{"formula": "bare W(110) slab", "case": "reaction C8H18O3P* + H2O → OctPO3H2 + OH* at a full inhibitor layer of octylphosphonic acid (bound by OctPO3H2 → PC8H18O3* + ½ H2; 5.4 per nm²), A = 1.48 nm², P = 10 Pa", "xc": "transition-state theory on r2SCAN+rVV10", "remark": "this method missed its lab check on layers' densities and losses; with estimated vibrations", "log10 of the frequency factor for reaction of the adsorbed molecule in s⁻¹ at 250 °C": 13.4, "decadic logarithm of the rate coefficient in s⁻¹ for reaction out of the adsorbed state at 250 °C": 7.6}
{"formula": "amorphous SiO₂ surface bearing 4.1 OH groups per nm²", "case": "reaction O-H* + AlHMe2 → O-AlHMe* + CH4 (AlHMe2 = hydridodimethylaluminium), supercell area of 1.45 nm²", "xc": "r2SCAN+rVV10", "remark": "one patch of a glass that a learned potential made; the slab has a lower form", "bond distance of the new Al-O bond in the final state [Å]": 1.74}
{"formula": "a-Si₃N₄ with 4.3 NH₂/nm² and 4.3 NH/nm²", "case": "tetrakis(dimethylamido)hafnium adsorbed on a full inhibitor layer of 1,2-ethanedithiol (bound by ethanedithiol + NH2* → C2H5S2* + NH3; 3.4 per nm²), less one molecule per cell,, supercell area of 1.16 nm²", "xc": "transition-state theory on optB88-vdW//r2SCAN+rVV10", "remark": "not checked against measurements; one patch of a glass that a learned potential made; the reference layer relaxed to a lower form; the slab has a lower form; with estimated vibrations", "Arrhenius parameter E_a of molecular desorption at 250 °C [eV]": 1.10, "log10 k_des (k_des in s⁻¹) for desorption of the intact molecule at 150 °C": 7.3, "log10 k_des (k_des in s⁻¹) for desorption of the intact molecule at 250 °C": 9.8, "log10 k_des (k_des in s⁻¹) for desorption of the intact molecule at 350 °C": 11.5}
{"formula": "hydroxylated rutile SnO₂(110) carrying 4.7 terminal OH per nm² and 4.7 bridging OH per nm²", "case": "reaction O-[C3H9Si]* + Hf(NMe2)4 → O-Hf(NMe2)3* + [C3H9Si]NMe2 (Hf(NMe2)4 = tetrakis(dimethylamido)hafnium) at a full inhibitor layer of (dimethylamino)trimethylsilane (bound by SiMe3(NMe2) + H* → SiC3H9* + C2H7N; 2.3 per nm²), A = 1.29 nm², P = 10 Pa", "xc": "transition-state theory on HSE06-D3(BJ)//r2SCAN+rVV10", "remark": "not checked against measurements; a higher saddle may lie on the way; an unconfirmed saddle; may be too low, as electrons probably enter the slab's coarsely sampled conduction band; other bonds change too; sensitive to the slab's thickness; the true top may be higher; with estimated vibrations", "Arrhenius activation energy of the reaction from the adsorbed state at 250 °C [eV]": 1.97, "decadic logarithm of the rate coefficient in s⁻¹ for reaction out of the adsorbed state at 250 °C": -9.0, "log10 of the reactive sticking coefficient at 250 °C": -23.3}
{"formula": "aminated (001) surface of monoclinic HfO₂ with bridging NH₂ and OH densities of 3.8 and 3.8 nm⁻², respectively", "case": "HfCl4 adsorbed on a full inhibitor layer of aniline (bound by aniline + NH2* → C6H6N* + NH3; 3.8 per nm²), A = 1.06 nm², P = 10 Pa", "xc": "transition-state theory on rev-vdW-DF2//r2SCAN+rVV10", "remark": "not checked against measurements; the slab has a lower form; with estimated vibrations", "log10(θ) at adsorption-desorption equilibrium for the intact molecule, 250 °C, reactions ignored": -9.2}
{"formula": "bare Cu(111) slab", "case": "bis(cyclopentadienyl)dimethylhafnium adsorbed on a full inhibitor layer of pyridine (bound by pyridine → C5H4N* + ½ H2; 4.7 per nm²), supercell area of 1.48 nm²", "xc": "r2SCAN+rVV10", "nearest-neighbor distance from the molecule's Hf to inhibitor H [Å]": 3.42, "z-position of the precursor Hf relative to the top heavy atom of the undisturbed layer [Å]": 4.0, "Bader net charge of the adsorbate [e]": -0.01}
{"formula": "wurtzite CoO(0001) with 5.7 bridging OH per nm² (a model of cobalt's native oxide)", "case": "reaction [C4H9O3P]* + Hf(NMe2)4 → NMe2* + [C4H9O3P]Hf(NMe2)3* (Hf(NMe2)4 = tetrakis(dimethylamido)hafnium) at a full inhibitor layer of butylphosphonic acid (bound by BuPO3H2 → PC4H10O3* + H*; 2.8 per nm²), less one molecule per cell,, 1.40 nm² cell", "xc": "HSE06-D3(BJ)//r2SCAN+rVV10", "remark": "not checked against measurements; from a constrained structure, not a true saddle", "apparent activation energy relative to the separated reactants [eV]": 0.13}
{"formula": "clean TiN(100) versus NH₂/NH-terminated amorphous Si₃N₄ (4.3 and 4.3 nm⁻², respectively)", "case": "initial uptake of SiH3(NSi2H6) with no inhibitor, P_prec = 10 Pa", "xc": "transition-state theory on optB88-vdW//r2SCAN+rVV10 (no better than guessing on published processes)", "remark": "r2SCAN+rVV10 missed its lab check on sticking probabilities; first steps on ideal surfaces, not a film's selectivity; one patch of a glass that a learned potential made; the slab has a lower form; this approach missed its lab check on selectivity; uptake on Si3N4 may be too low; uptake on TiN(100) may be too high", "base-10 logarithm of the TiN(100)-to-Si₃N₄ uptake rate ratio at 150 °C": 7.7}
{"formula": "clean TiN(100)", "case": "reaction C5H9O2* → C4H9* + CO2 at a full inhibitor layer of pivalic acid (bound by tBuCOOH → C5H9O2* + ½ H2; 3.9 per nm²), supercell area of 1.78 nm²", "xc": "rev-vdW-DF2//r2SCAN+rVV10", "remark": "r2SCAN+rVV10 missed its lab check on layers' densities and losses; from a constrained structure, not a true saddle; its electronic state is in doubt; the path was followed in a higher electronic state; the saddle may be that of another motion", "activation energy [eV]": 3.17}
{"formula": "amorphous Al₂O₃ surface bearing 7.2 OH groups per nm²", "case": "bis(acetylacetonato)dioxomolybdenum adsorbed on a full inhibitor layer of aniline (bound by aniline + OH* → C6H6N* + H2O; 4.5 per nm²), supercell area of 1.11 nm²", "xc": "HSE06-D3(BJ)//r2SCAN+rVV10", "remark": "not checked against measurements; crowded by its periodic images; one patch of a glass that a learned potential made; the slab has a lower form", "non-dissociative adsorption energy (negative if bound) [eV]": -0.91}
{"formula": "bare Pt(111) slab", "case": "reaction Ru(cymene)(chd) → Ru(chd)* + cymene* (Ru(cymene)(chd) = (1,3-cyclohexadiene)(p-cymene)ruthenium), A = 1.07 nm², P = 10 Pa", "xc": "transition-state theory on r2SCAN+rVV10", "remark": "this method missed its lab check on sticking probabilities; crowded by its periodic images; from a constrained structure, not a true saddle; its electronic state is in doubt; the adsorbed molecule has a nearly broken bond; the product can fall back, so it assumes a further step that takes 1 s; with estimated vibrations", "lg(r_net / s⁻¹) per site, competing pathways excluded, T = 150 °C": 2.7, "lg(r_net / s⁻¹) per site, competing pathways excluded, T = 250 °C": 2.3, "lg(r_net / s⁻¹) per site, competing pathways excluded, T = 350 °C": 2.0, "lg(r_net / s⁻¹) per site, competing pathways excluded, T = 450 °C": 1.8}
{"formula": "hydroxylated monoclinic ZrO2(-111), with 4.5 bridging OH per nm²", "case": "tetrakis(dimethylamido)zirconium adsorbed on a full inhibitor layer of butanethiol (bound by BuSH + OH* → C4H9S* + H2O; 3.0 per nm²), less one molecule per cell,, 1.33 nm² cell", "xc": "r2SCAN+rVV10", "remark": "not checked against measurements; it binds more strongly between the inhibitors", "non-dissociative adsorption energy (negative if bound) [eV]": -1.59}